Calculated properties

Within PBEsol, rutile-type WO2(110) (10.5 Å thick layer) is found to have an average nearest-neighbor distance of 1.941 angstrom, an extent of the slab's atomic coordinates along the surface normal of 9.941 angstrom and a shortest interatomic distance of 1.859 angstrom. Within PBEsol, CsCNS(100) [Pnma, no. 62] (4.1 Å thick layer) is found to have an electron affinity of 1.58 eV.